Calculated properties

TaC on 2.1 nm HfO2 and 0.5 nm SiO2, oxygen plane with 3 N, contact plane with 3 Ru; LDA; threshold voltage 0.343 V; log10 of the gate leakage -4.28 A/cm²; effective work function 4.54 eV; work of separation 6.52 J/m²